First-principles data

## Rb2CeAu2Se4 (C2/m)
HSE06 results
computed bandgap energy: 0.9 eV

## RuOClF (Imm2)
r2SCAN+rVV10 results
computed bandgap energy: 0.8 eV

## Ba2ZnAlF9 (Pnma)
HSE06 results
computed bandgap energy: 8.3 eV

## Na4ZnPd3O8 (C2/m)
HSE06 results
computed bandgap energy: 1.6 eV

## LaY15Sc4 (P4/mmm)
r²SCAN results
computed bandgap energy: 0.0 eV

## HoI2Cl (C2/m)
HSE06 results
remark: 4f levels left out
computed bandgap energy: 3.8 eV

## C17H11NdO11 (P-1)
HSE06 results
remark: 4f levels left out
computed bandgap energy: 4.0 eV

## PbTcO4Cl (C2/m)
HSE06 results
computed bandgap energy: 3.1 eV

## BaCdSbCl (P4/nmm)
HSE06 results
computed bandgap energy: 0.4 eV

## Fe2Cl3F (C2/m)
HSE06 results
computed bandgap energy: 3.7 eV

## EuAlH5 (P212121)
HSE06 results
computed bandgap energy: 2.2 eV

## FrAu3S2 (P-3m1)
r2SCAN+rVV10 results
computed bandgap energy: 2.2 eV

## K2TlUCl8 (P2/m)
HSE06 results
computed bandgap energy: 1.3 eV

## MnNi5Se (P4/mmm)
r²SCAN results
computed bandgap energy: 0.0 eV

## Ni2RhCu5 (Pbam)
r²SCAN results
computed bandgap energy: 0.0 eV

## CaCeCuSe3 (Cmcm)
HSE06 results
computed bandgap energy: 1.9 eV

## TiSnO4 (Cm)
HSE06 results
computed bandgap energy: 3.7 eV

## Na4LiV3O8 (C2/m)
HSE06 results
computed bandgap energy: 2.1 eV

## Li2Ca3PuO6 (C2/m)
HSE06 results
computed bandgap energy: 3.6 eV

## silver antimony selenide (C2/c)
HSE06 results
computed bandgap energy: 1.3 eV
experiment: AgSbSe2 (rocksalt (B1), Fm-3m): band gap 0.6 eV

## Mg9In2Ga (P4/mmm)
r²SCAN results
computed bandgap energy: 0.0 eV

## AgPbPuCl6 (P42nm)
r2SCAN+rVV10 results
computed bandgap energy: 1.1 eV

## BaSiF (R-3m)
HSE06 results
computed bandgap energy: 0.4 eV

## BiInIrO6 (P-31c)
HSE06 results
computed bandgap energy: 0.7 eV